Calculated properties

When a rhodium atom occupying a silicon lattice site in beta-SiC (charge +1, no free-carrier scattering, 1e20 defects/cm³) is calculated with HSE06 (partly with r2SCAN force constants) + T-matrix and Boltzmann transport (remark: the same calculation in r2SCAN missed its lab check on dopants that give free carriers; the defect's scattering is probably a little low; may not be converged in the phonon mesh; from a small supercell, whose images affect the defect strongly), the reduction of the lattice thermal conductivity at 300 K is 59 % and the added thermal resistivity at 300 K is 2.7 m K/kW.